First-principles data

CaZn$_{11}$ intermetallic (space group I4$_1$/amd, No. 141); r2SCAN; density: 6.78 g/cm³; energy above competing phases: 3 meV/atom; cohesive energy: 1.72 eV/atom; states at Fermi level: 0.17 per eV per atom
Na$_3$TeF (space group Pm$\bar{3}$m, No. 221), temperature: 900, carriers: holes, doping: 19; r²SCAN's bands with HSE06's correction to the gap (with spin-orbit coupling); calculated band gap with spin-orbit coupling: 3.26 eV
Sr$_5$Ge$_2$N$_6$(11$\bar{1}$) slab (space group C2/c, No. 15); r2SCAN; surface energy: 0.9 J/m2
In$_3$AgP$_2$Se$_2$ (space group P$\bar{4}$m2, No. 115); r2SCAN; density: 5.19 g/cm³; energy above competing phases: 6 meV/atom; cohesive energy: 3.19 eV/atom
MgTiMoSe$_4$ (magnesium titanium molybdenum selenide) (space group Cm, No. 8); r2SCAN; bulk modulus: 72 GPa
Ti$_5$VFe$_4$ intermetallic (space group R$\bar{3}$m, No. 166); r2SCAN (remark: the magnetic order is undecided); largest atomic moment: 1.94 μB; magnetisation: 0.24 T; size of the spin polarisation at Fermi level: 32 %; lead of parallel spins over the best other order: 1 meV per magnetic atom
BiCo2O6 (space group P42/mnm); HSE06; volume: 10 Å³/atom
BaSr$_2$IrO$_5$ (barium strontium iridium oxide) (space group Immm, No. 71); r2SCAN (remark: the magnetic order is undecided); magnetic moment: 0.0 μB/atom
KNi$_3$S$_3$ (potassium nickel sulfide) (space group P6$_3$/m, No. 176); r²SCAN+rVV10; bulk modulus: 40 GPa
SrPtCd intermetallic (space group Pnma, No. 62); r2SCAN; shear modulus: 26 GPa; Young's modulus: 68 GPa
MgGe$_2$O$_3$ (space group Pnma, No. 62); r2SCAN; volume: 14 Å³/atom
Zr$_5$Al intermetallic (space group Cmmm, No. 65); isotropic Eliashberg theory in r²SCAN; superconducting temperature by isotropic Eliashberg theory in r2SCAN: 9.9 K
CuCd$_2$GaTe$_4$ (copper cadmium gallium telluride) (space group I$\bar{4}$2m, No. 121), (102) surface; r²SCAN+rVV10; ionization potential: 5.0 eV
pyrochlore lanthanum hafnate (space group Fd$\bar{3}$m, No. 227); r2SCAN; calculated least direct gap: 4.84 eV
orthorhombic calcium zirconate; HSE06; calculated least direct gap: 5.68 eV; density: 4.64 g/cm³; energy above competing phases: -20 meV/atom [experiment: density = 4.621 g/cm³ (perovskite type, X-ray cell volume)]
Mg$_5$Tl$_3$ intermetallic (space group Cmmm, No. 65); r2SCAN; magnetic moment: 0.0 μB/atom